Within r2SCAN, orthorhombic Ag2AlSn3Ge3 (silver aluminum tin germanide) [Cmcm] (spin-paired calculation) is found to have a ρ_calc of 6.05 g/cm3, an atomization energy per atom of 3.39 eV atom⁻¹ and an electronic density of states at the Fermi level N(E_F) of 0.117 per eV per atom. Within r2SCAN, cubic HfZn3 intermetallic [Fm-3m] is found to have a modulus of rigidity of 35 GPa and a modulus of elasticity of 94 GPa. As measured, BeO (α, P63mc) has a formation enthalpy of -145.4 kcal/mol (298 K). Within r2SCAN, beta-beryllia (spin-paired calculation) is found to have an E_f of -2.96 eV atom⁻¹. tetragonal Rb13Fe17O32 (rubidium iron oxide) [I-4] was studied in r2SCAN+U, where its B_0 equals 60 GPa.